Calculated properties

Calculations on Ga4Ir4LaK (P4/mmm, #123) with PBE yield a formation energy of -0.4 eV/atom.